Calculated properties

NaLiTa2S4 (P-3m1) | DFT (PBEsol) | min. optical phonon freq. at Γ (imag. as negative): 45.39 cm^-1 | one-third of the trace of the high-frequency dielectric tensor: 11.06 | zero-frequency electronic refractive index (directional average): 3.325